r2SCAN meta-GGA predicts that WIr on GaN(10-10) has an interface energy of 2.30 J/m².
r2SCAN+rVV10 predicts that F-43m GaN(110) on I4/mmm Ca4Sb2O(001) has an interface separation energy of 1.68 J/m², a minimum distance across the interface d_min of 2.30 Å and an interfacial dipole energy of 0.89 eV.
r2SCAN+rVV10 with HSE06 band edges predicts that a P-3m1 TiTe2 (0001) contact to P2_1/c Bi2O3 (11-1) (remark: this method failed a lab check: a barrier's change between two metals on one substrate) has an E_F − E_v at the interface of 0.87 eV.
HSE06+SOC predicts that the In0.125Al0.375Ga0.5N/GaN heterojunction on a (0001) ZnO substrate has a band offset CBM(GaN) − CBM(In0.125Al0.375Ga0.5N) of -0.081 eV, a calculated energy gap of In0.125Al0.375Ga0.5N of 3.211 eV and a calculated energy gap of GaN of 3.036 eV.
r2SCAN with HSE06 band edges gives Hf5Ga3 on SiGe(001) (remark: this method failed its lab check) an E_c − E_F at the interface of 0.50 eV and an E_F − E_v at the interface of 0.54 eV.
r2SCAN+rVV10 with HSE06 band edges predicts that a Pm-3m LaZn (100) contact to P4/n SrBr2 (001) (remark: this method failed a lab check: a barrier's change between two metals on one substrate) has an E_c − E_F at the interface of 2.02 eV and an E_F − E_v at the interface of 3.49 eV.
HSE06+SOC predicts that Ge/Si0.53125Ge0.46875 on Ge(001) has a band offset CBM(Si0.53125Ge0.46875) − CBM(Ge) of -0.373 eV, a band offset VBM(Ge) − VBM(Si0.53125Ge0.46875) of 0.304 eV, a calculated energy gap of Ge of 0.716 eV and a calculated energy gap of Si0.53125Ge0.46875 of 0.646 eV.
r2SCAN+rVV10 with HSE06 band edges gives a P-3m1 SrZn2As2 (0001)/Fm-3m LaP (100) stack a band offset VBM(SrZn2As2) − VBM(LaP) of 0.25 eV and a band offset CBM(SrZn2As2) − CBM(LaP) of 1.27 eV.